Calculated properties

According to r²SCAN, a Ga atom (neighbours O at 1.80, 1.81, 1.87 and 1.94 Å; nearest metal Zn at 2.84 Å) in InGaZnO4 (amorphous, low density, 5.24 g/cm³) (defect-free, melt-quenched sample 1) (remark: not checked against measurements; a learned potential made the glass) has a Ga 1s XPS binding energy shift (initial-state approximation) referenced to the mean of all Ga sites in the defect-free film of 0.19 eV.